Computed values

A (0001) slab of In$_2$O$_3$ (thickness ≈ 10 Å, Sc substituted for the outermost In) was studied in PBE, where its ionization potential equals 6.4 eV.

Within MACE-MPA-0 (machine-learned potential), a neutral Mo vacancy in tetragonal Ti$_2$Mo$_2$CN (space group I$\bar{4}$m2) (30-atom simulation cell, with respect to the elemental phases) is found to have a formation energy of 2.4 eV.

Within RPBE, a (100)-oriented surface of tetragonal K$_2$PtH$_4$ (space group I4/mmm) (14.2 Å slab) is found to have an ionization potential of 4.8 eV.

The (100) surface of TiO2-II (space group Pbcn) (9.2 Å film) was studied in revPBE (remark: doubtful: it includes the strain energy of another functional's geometry), where its surface energy equals 0.9 J/m2. Experimentally, TiO2 (rutile, P42/mnm) has a mean surface energy of 2.2 J/m² (calorimetry).

Within HSE06, a neutral Sb vacancy (next to 1 Ga and 3 In) in trigonal InGa$_2$Sb$_3$ (space group P3m1) (24-atom simulation cell) is found to have a computed gap between filled and empty levels of 0.000 eV.

Within PET-OMat-S (machine-learned potential), a (110)-oriented surface of B2 MgLi (14.5 Å slab) is found to have a surface energy of 0.6 J/m2.

rhombohedral MgZnSiGeO$_6$ (space group R3) was studied in r2SCAN, where its formation energy equals -2.4 eV/atom.

Within PBE, the (0001) surface of alpha-quartz SiO2 (space group P3221) (7.4 Å film) is found to have an ionization potential of 8.4 eV. Experiment gives SiO2 (amorphous) an ionisation energy of 9.4 eV.

trigonal Ti$_3$CN$_2$ (space group P$\bar{3}$m1) was studied in PET-OMAD-S (machine-learned potential), where its shear modulus (Hill average) equals 175.6 GPa, its Young's modulus (Hill average) equals 431.1 GPa, its elastic constant C11 equals 489.7 GPa, its elastic constant C12 equals 140.3 GPa, its elastic constant C13 equals 164.6 GPa and its elastic constant C33 equals 457.2 GPa.

A K-on-Ba substitution in EuGe2-type BaSi$_2$ (1/9 substitution) was studied in PBE, where its lattice constant a equals 4.059 Å, its lattice constant c equals 5.424 Å, its mean distance from the doped site to its 6 nearest neighbours equals 3.334 Å and its change in volume per atom equals 0.267 %.

Within LDA, Ge substituting for P (site 1 of 5) in In4AlP5 (space group Cm) (1 in 15) (remark: doubtful) is found to have a net spin moment of the cell of 0.229 μB and a largest spin moment on one atom of 0.026 μB.

A (11$\bar{2}$0)-oriented surface of hexagonal CaCuP (space group P6$_3$/mmc) (8.1 Å slab) was studied in PBE, where its electron affinity equals 2.9 eV.

Within PBEsol, a (10$\bar{1}$0)-oriented surface of Zr$_2$InC MAX phase (11.5 Å slab) is found to have a surface energy of 2.4 J/m2.

A neutral Hf vacancy in hexagonal ordered Hf$_{0.5}$Zr$_{0.5}$N (space group P$\bar{6}$m2) (36-atom simulation cell) was studied in PBEsol, where its density of states within about 0.4 eV of the Fermi level equals 0.269 states/eV per atom.

trigonal MgZnSSe (space group P3m1) was studied in RPBE+D3 (remark: doubtful: it includes the strain energy of another functional's geometry), where its formation energy equals -1.0 eV/atom.

An isolated sheet of monoclinic ordered ZrS$_{0.5}$Se$_{1.5}$ (space group Cm) (3-layer slab) was studied in MACE-MPA-0+D3(BJ) (machine-learned potential), where its cleavage energy equals 0.5 J/m2.

A neutral Hf vacancy (site 1 of 2) in orthorhombic ordered Hf$_{0.75}$Zr$_{0.25}$O$_2$ (space group Pmm2) (24-atom simulation cell, with respect to the elemental phases) was studied in optB86b-vdW (remark: doubtful: it includes the strain energy of another functional's geometry), where its formation energy equals 16.7 eV.

Within MACE-MPA-0+D3(BJ) (machine-learned potential), orthorhombic HfSn$_3$O$_8$ (space group Immm) is found to have a formation energy of -2.4 eV/atom.

Within PBE, a (111) film of CdF2 (about 10 Å thick, with Br for the outermost F) is found to have an electron affinity of 5.1 eV.

Within LDA, a (010)-oriented surface of orthorhombic Fe$_2$CoPt (space group Immm) (6.4 Å slab) is found to have a density of states within about 0.2 eV of the Fermi level of 1.166 states/eV per atom, a spin polarisation near the Fermi level of -68.00 % and a largest spin moment on one atom of 2.843 μB.

Within PBE, a (100)-oriented surface of tetragonal PtPdSi (space group I$\bar{4}$m2) (10.1 Å slab) is found to have a surface energy of 1.3 J/m2.

monoclinic InGaAl₂O₆ (space group Cm) was studied in MACE-MPA-0 (machine-learned potential), where its shear modulus (Hill average) equals 65.29 GPa, its Young's modulus (Hill average) equals 171.3 GPa, its highest zone-centre vibration of the computed cell equals 717.8 cm⁻¹, its Poisson's ratio (Hill average) equals 0.312, its longitudinal speed of sound in a polycrystal equals 6.926 km/s and its transverse speed of sound in a polycrystal equals 3.622 km/s.

A N-on-O substitution (site 2 of 7) in triclinic ScInSiGeO$_7$ (space group P1) (1/21 substitution) was studied in PBE, where its net spin moment of the cell equals 1 μB and its largest spin moment on one atom equals 0.568 μB.

Within revTPSS, a neutral Nb antisite on the Ta site in trigonal Ta$_2$NbC$_3$ (space group P$\bar{3}$m1) (24-atom simulation cell, with respect to the elemental phases) (remark: doubtful: it includes the strain energy of another functional's geometry) is found to have a formation energy of 0.0 eV.